At the r²SCAN+rVV10 level, LaNbF₇ in P1̄ (remark: the magnetic order is undecided) shows a magnetic moment per atom of 0.00 μ_B/atom.

According to DFT-r2SCAN, ordered Li₂BaFeAlAs₂.₅P₀.₅ in Pmm2 has a magnetic moment per atom of 0.00 μ_B/atom.

At the r²SCAN+U level, Li₂Zn₆FeGaO₈(CO₃)₂ in Pc shows a magnetic moment per atom of 0.00 μ_B/atom.

According to r²SCAN+U, MnSi₂B₂O₈ in Pnma (remark: the magnetic order is undecided) has a magnetic moment per atom of 0.00 μ_B/atom.

According to DFT-r2SCAN, HfTi₇MnB₁₈ in R3m has a magnetic moment per atom of 0.13 μ_B/atom.

At the r²SCAN+rVV10 level, LaNiCu₂ in Pmma shows a magnetic moment per atom of 0.00 μ_B/atom.

According to DFT-r2SCAN, NiMnTi₂N₄ in I4̄m2 has a magnetic moment per atom of 0.00 μ_B/atom.

At the DFT-r2SCAN level, Ac₈Ru₄O₁₉ in P4̄ shows a magnetic moment per atom of 0.00 μ_B/atom.

At the r²SCAN+rVV10 level, Er2TiS5 in C2/c (remark: 4f moments left out) shows a magnetic moment per atom of 0.00 μ_B/atom.

At the DFT-r2SCAN level, CsTi₃Bi₃ in Immm (remark: the magnetic order is undecided) shows a magnetic moment per atom of 0.57 μ_B/atom.

At the r²SCAN+U level, Sr2YGaO5 in P21/c shows a magnetic moment per atom of 0.00 μ_B/atom.

According to r²SCAN+rVV10, NiScAlS₄ in Cm has a magnetic moment per atom of 0.00 μ_B/atom.